PBEsol on r2SCAN+rVV10 geometries run on anatase-structured TiO2–GeO2 ordered as a (001) superlattice, 1/1 cation-plane stacking, zero stress, I-4m2, ideal anatase axes a ≤ b (remark: not checked against measurements) finished: mean Z*aa(O) = -2.53 e, ⟨Z*bb⟩ of O = -2.53 e, average dynamical effective charge of oxygen in the c direction = -2.34 e
PBEsol run on IrAl (space group Pm-3m), Al interstitial (Al_i) (remark: the same calculation in r2SCAN missed its lab check on diffusion in compounds; pairs of vacancies form at almost no cost in this crystal; a lower path may exist) finished: activation energy for diffusion (formation + migration), stoichiometric crystal at 300 °C = 8.89 eV
HSE06 (partly with r2SCAN force constants) + T-matrix and Boltzmann transport run on C (space group Fd-3m), interstitial Al, charge -1, no free-carrier scattering, 1e20 defects/cm³, 300 K, relaxation-time approximation (remark: the same calculation in r2SCAN missed its lab check on dopants that give free carriers; from a small supercell, whose images affect the defect strongly) finished: ν at 50% cumulative κL = 3.8 THz, mean free path below which phonons carry 50% of the heat = 3100 nm
PBEsol on r2SCAN geometries run on CdTe (space group F-43m), (111) coherent twin boundary, rotation-type twin, free-carrier density 10×10²⁰ h⁺/cm³ (remark: not checked against measurements) finished: fault energy per unit area = 6.7 mJ/m²